Mg-Cu-Al compound MgCuAl (space group Cmcm)
functional: r2SCAN
ρ_calc: 4.09 g/cm3
signed distance to the hull of all other phases (positive above): -14 meV per atom
atomisation energy per atom: 3.28 eV per atom
density of states at the Fermi energy: 0.19 per eV per atom

Na2Se3Si (space group C2/m)
functional: r2SCAN
ρ_calc: 3.28 g/cm3
signed distance to the hull of all other phases (positive above): 51 meV per atom
atomisation energy per atom: 3.37 eV per atom

zirconium carbosulfide (space group R3m)
functional: r2SCAN
ρ_calc: 6.07 g/cm3
signed distance to the hull of all other phases (positive above): 23 meV per atom
atomisation energy per atom: 7.02 eV per atom
density of states at the Fermi energy: 0.08 per eV per atom
measured: Zr2CS (P63/mmc): density 6.2 g/cm³ (theoretical density from lattice parameters)

InSiI5 (space group P1)
functional: r2SCAN+rVV10
ρ_calc: 4.35 g/cm3
signed distance to the hull of all other phases (positive above): 42 meV per atom
atomisation energy per atom: 2.56 eV per atom

Sr3Mn2O7 (space group I4/mmm)
functional: PBE
ρ_calc: 5.47 g/cm3
signed distance to the hull of all other phases (positive above): 21 meV per atom
atomisation energy per atom: 5.25 eV per atom

NaLaHg2F8 (sodium lanthanum mercury fluoride) (space group I422)
functional: r2SCAN
ρ_calc: 6.74 g/cm3
signed distance to the hull of all other phases (positive above): 19 meV per atom
atomisation energy per atom: 3.86 eV per atom

ClDyS (space group P2_1/c)
functional: PBE
ρ_calc: 5.10 g/cm3
signed distance to the hull of all other phases (positive above): 15 meV per atom

Cr2VS3 (space group P63/mcm)
functional: r2SCAN
ρ_calc: 4.36 g/cm3
atomisation energy per atom: 4.42 eV per atom
density of states at the Fermi energy: 0.398 per eV per atom

Zr2CuAl3 (space group P63/mmc)
functional: r2SCAN
ρ_calc: 5.36 g/cm3
signed distance to the hull of all other phases (positive above): -33 meV per atom
atomisation energy per atom: 4.91 eV per atom
density of states at the Fermi energy: 0.48 per eV per atom

K2MgHfSe4 (potassium magnesium hafnium selenide) (space group P2/m)
functional: r2SCAN+rVV10
ρ_calc: 4.84 g/cm3
atomisation energy per atom: 4.20 eV per atom

NaCuV2O6 (sodium copper vanadium oxide) (space group I222)
functional: PBEsol
ρ_calc: 4.81 g/cm3
density of states at the Fermi energy: 0.17 per eV per atom

CuF4Fe2O2 (space group P4_2/mnm)
functional: r2SCAN+rVV10
ρ_calc: 4.85 g/cm3
signed distance to the hull of all other phases (positive above): 42 meV per atom
atomisation energy per atom: 4.60 eV per atom

LaNbN3 (lanthanum niobium nitride) (space group R-3c)
functional: r2SCAN
ρ_calc: 6.74 g/cm3
signed distance to the hull of all other phases (positive above): 169 meV per atom
atomisation energy per atom: 6.11 eV per atom
density of states at the Fermi energy: 0.36 per eV per atom

LiWO3 (lithium tungsten oxide) (space group R3c)
functional: r2SCAN
ρ_calc: 7.64 g/cm3
signed distance to the hull of all other phases (positive above): 46 meV per atom
atomisation energy per atom: 5.89 eV per atom
density of states at the Fermi energy: 0.27 per eV per atom

ClI2Mo (space group Amm2)
functional: r2SCAN+rVV10
ρ_calc: 4.91 g/cm3
signed distance to the hull of all other phases (positive above): 8 meV per atom
atomisation energy per atom: 3.22 eV per atom

CsCr2F6 (space group Imma)
functional: r2SCAN+rVV10
ρ_calc: 4.13 g/cm3
signed distance to the hull of all other phases (positive above): 10 meV per atom
atomisation energy per atom: 4.57 eV per atom
density of states at the Fermi energy: 0.32 per eV per atom